Simulation summary

When TaCo [Cmcm] is calculated with r2SCAN meta-GGA, the density is 14.02 g/cm³, the energy above competing phases is 63 meV/atom, the cohesive energy is 6.49 eV/atom and the states at Fermi level is 0.37 per eV per atom.
When the (001) surface of CuGeP14 [P-1] is calculated with r2SCAN meta-GGA, the surface energy is 0.25 J/m2.
We ran HSE06 hybrid DFT on Ag2ScAlHf2Se8 [P2221] and found that its computed least direct gap is 1.27 eV, its computed band gap with spin-orbit coupling is 1.14 eV, its density is 6.15 g/cm³ and its energy above competing phases is 46 meV/atom.
When Mg₃Pd₁₃Si₂ [P4/mmm] is calculated with r2SCAN meta-GGA, the density is 9.14 g/cm³, the energy above competing phases is 3 meV/atom, the cohesive energy is 4.33 eV/atom and the states at Fermi level is 0.53 per eV per atom.
We ran r2SCAN meta-GGA on the ZrVZn₄ (311) surface [F4̄3m] and found that its surface energy is 1.70 J/m2.
When Rb2Ag2HfTe4 [P42/mcm] is calculated with r2SCAN meta-GGA, the bulk modulus is 20 GPa.
We ran r2SCAN meta-GGA on Ta6In3C4 [P-3m1] and found that its formation energy is -0.53 eV/atom.
We ran r2SCAN+rVV10 on LaAsS [Pnma] and found that its bulk modulus is 79 GPa.
When Ba₂Gd₃Bi₃TeO₁₃ [C2/m] is calculated with r2SCAN meta-GGA (remark: the magnetic order is undecided), the magnetic moment is 0.00 μB/atom.
When Ba₂P₇Br [P2₁/m] is calculated with r2SCAN meta-GGA, the formation energy is -0.94 eV/atom.
We ran r2SCAN meta-GGA on the LuAg₃Sc₂S₆ (101̄0) surface [P31m] and found that its surface energy is 0.62 J/m2.
When Pd₄AsS₇ [P1] is calculated with r2SCAN meta-GGA, the magnetic moment is 0.00 μB/atom.
When ThP2O7 [Cmcm] is calculated with r2SCAN meta-GGA, the energy above competing phases is 14 meV/atom.
When the CuAu₂O₄ (100) surface [I4₁/a] is calculated with r2SCAN+U+rVV10, the surface energy is 1.41 J/m2.
When GeWO₄ [Pnna] is calculated with HSE06 hybrid DFT, the computed band gap is 2.26 eV.
We ran r2SCAN+rVV10 on BaSrPt [R3m] and found that its volume is 41.1 Å³/atom.
When HgSc₂F₆ [Fd3̄m] is calculated with DD-RSH-CAM with spin-orbit coupling, the computed excess of the least direct gap over the band gap by DD-RSH-CAM is 0.23 eV.
When the Zr₁₀Te₁₁ (0001) surface [P3m1] is calculated with r2SCAN meta-GGA, the surface energy is 0.08 J/m2.
We ran r2SCAN+U on NaFe(CO₃)(SeO₃) [R3] and found that its shear modulus is 39 GPa and its Young's modulus is 97 GPa.
We ran r2SCAN+rVV10 on BiAs [R3c] and found that its formation energy is 0.02 eV/atom.
We ran r2SCAN+rVV10 on Ba₂ZrSi₂ [Ibam] and found that its density is 4.14 g/cm³, its cohesive energy is 4.48 eV/atom and its states at Fermi level is 0.063 per eV per atom.
When Er₅Rh₂Te₂ [Cmce] is calculated with r2SCAN+rVV10, the density is 9.60 g/cm³, the energy above competing phases is 5 meV/atom and the states at Fermi level is 0.51 per eV per atom.
When Na₂TeO₃ [P2₁/c] is calculated with r2SCAN+rVV10, the formation energy is -1.69 eV/atom. As measured, it has a formation enthalpy of -1003 kJ/mol.
We ran r2SCAN meta-GGA on CdAu₂O₄ [Fddd] and found that its volume is 15.3 Å³/atom.